First-principles data

We ran SevenNet-0 (machine-learned potential) on a neutral magnesium vacancy in MgIr$_2$O$_4$ [Fd-3m, no. 227] (28-atom cell, chemical potentials of the pure elements) and found that its ΔE$_f$ is 1.89 eV.